Relaxed structures from a DFT study of a free-standing 0.74 nm diameter [10-10] nanowire of Pd2Al3 (P-3m1); 20 atoms per repeat

They can include metastable forms, forms that only their symmetry keeps from distorting, and reference structures, such as a clean host or a free molecule. Many lattices were held, and may come from another functional.

A wire (12 Al and 8 Pd atoms), relaxed in PBEsol:
20
Lattice="7.3065 0 0 0 17.9 0 0 -8.95 15.5018" pbc="T F F"
Al 4.939 3.253 5.681
Al 1.286 5.697 5.682
Al 0.222 3.129 5.988
Al 3.875 5.821 5.989
Pd 2.602 3.637 6.203
Pd 6.256 5.313 6.204
Pd 5.979 1.352 6.828
Pd 2.326 7.598 6.827
Al 3.734 1.825 7.7
Al 0.081 7.125 7.7
Pd 1.263 1.793 7.852
Pd 4.916 7.157 7.852
Pd 4.387 4.374 8.194
Pd 0.734 4.577 8.194
Al 6.397 2.724 8.816
Al 2.743 6.226 8.816
Al 2.345 3.242 9.553
Al 5.999 5.708 9.552
Al 4.663 3.582 10.693
Al 1.01 5.368 10.693

A wire (12 Al and 8 Pd atoms), relaxed in r2SCAN:
20
Lattice="7.3065 0 0 0 17.9 0 0 -8.95 15.5018" pbc="T F F"
Pd 2.708 3.785 5.131
Al 5.132 3.35 5.262
Al 1.084 5.649 5.547
Al 0.566 2.9 6.121
Al 3.937 5.372 6.67
Pd 2.383 7.355 6.759
Pd 6.418 4.859 6.938
Pd 5.73 1.845 7.038
Al 3.175 2.241 7.015
Pd 5.083 7.276 7.794
Pd 1.799 4.602 7.881
Pd 1.084 1.348 8
Al 0.294 6.949 7.971
Al 6.887 3.187 8.84
Pd 4.371 3.645 8.767
Al 2.969 6.714 9.05
Al 5.656 5.663 9.524
Al 2.178 2.722 9.672
Al 0.892 5.283 10.211
Al 3.36 4.754 10.827
